First-principles data

Th5Tc3 intermetallic (No. 193), (11-22)-oriented surface; GGA-PBEsol; workfunction 3.23 eV
β-magnesium pyrovanadate; HSE; calculated direct gap Eg^dir 4.34 eV
TaWB (Cm), (010) surface; r²SCAN (remark: on (010), with the saddle 0.81 eV below the gas); r2SCAN E_act for surface dissociation of H2O (gas-phase initial state) 0.00 eV
GeSb4Te4 (P-3m1); r2SCAN+rVV10; modulus of rigidity (G) 25 GPa; Young's modulus 61 GPa
magnesium vanadium oxide (MgV4O10) (No. 2); r2SCAN+U; modulus of rigidity (G) 47 GPa; Young's modulus 122 GPa
ScBe2 intermetallic (No. 191), (10-11)-oriented surface; r2SCAN+rVV10; workfunction 3.48 eV
ZrNb2 intermetallic (No. 139), (103)-oriented surface; r²SCAN; surface energy σ 1.96 J/m^2
ZnCN2 (zinc cyanamide) (No. 122); HSE; calculated direct gap Eg^dir 5.34 eV